DFT results

Formula & Space group & Theory & Remark & Energy of formation [eV/atom] \\
\hline
Li$_{2}$BaSnO$_{4}$ & I-42m & DFT-LDA & doubtful: it includes the strain energy of another functional's geometry & -2.29 \\
Zr$_{5}$RuAl$_{4}$ & P4/mmm & r2SCAN+D3(BJ) & - & -0.49 \\
CuZnHgBSe4 & I-4 & MS1 & doubtful: it includes the strain energy of another functional's geometry & -0.27 \\
La3LuLi4O4 & I4mm & r2SCAN+D3(BJ) & - & -2.03 \\
TaRu4Al3 & Pmmm & SCAN & - & -0.82 \\
ZrPtNiZn & I-4m2 & r2SCAN meta-GGA & - & -0.65 \\
Na$_{2}$CdSnTe$_{4}$ & I-4 & rVV10 & - & -0.48 \\
BeLi$_{2}$SiTe$_{4}$ & I-4 & DFT-LDA & doubtful: it includes the strain energy of another functional's geometry & -0.48 \\
Zn$_{6}$S$_{5}$Se & C222 & DFT-LDA & doubtful: it includes the strain energy of another functional's geometry & -0.85 \\
stannite Cu$_{2}$CoSnS$_{4}$ & - & AM05 & not the ground state; doubtful: it includes the strain energy of another functional's geometry & -0.25 \\
WRuPtNi & I-4m2 & optB86b-vdW & - & -0.15 \\
In$_{4}$GeSb$_{2}$Te & I-42m & r2SCAN+rVV10+SOC & - & -0.20 \\
Zr3Al & P63/mmc & r2SCAN meta-GGA & - & -0.31 \\
PbSi3CGe3 & Pmm2 & PET-MAD-S 1.6 (machine-learned potential) & - & 0.27 \\
InMnVBr$_{6}$ & P312 & DFT-LDA & - & -1.18 \\
W$_{2}$MoPt & P4/mmm & DFT (PBEsol) & - & -0.06 \\